Simulation summary

Task: estimate the LDA result for a Sb atom occupying a Se lattice site in a sheet of HfSe2 (at an equibiaxial in-plane strain of -0.8%, 1 of every 24 replaced).
Answer: work function 5.62 eV

Task: estimate the GGA-PBEsol result for the (110) surface of Mg3La [Fm-3m] (5.3 Å film).
Answer: work function 3.40 eV